CaLa2O6Zr in R-3 was studied in LMBJ, where its calculated smallest direct gap equals 4.606 eV.
Within HISS, Li3PSe4 in Pmn21 (-0.8% biaxial strain in the (010) plane) is found to have a calculated smallest direct gap of 3.390 eV and a hole conductivity effective mass (directional harmonic mean) of 1.120 m₀.
Within HSE06 hybrid DFT, MgSe in I-43m is found to have a calculated smallest direct gap of 3.986 eV and a median energy of optical excitations of 7.322 eV. In experiments on MgSe (zinc blende, F-43m), the band gap is 4.05 eV (300 K).
stannite Cu2ZnSiS4 in I-42m was studied in GW (G₀W₀@HSE06), where its calculated smallest direct gap equals 2.524 eV. In the lab, Cu2ZnSiS4 (wurtz-stannite, Pmn21) shows a smallest direct gap of 3.32 eV (300 K).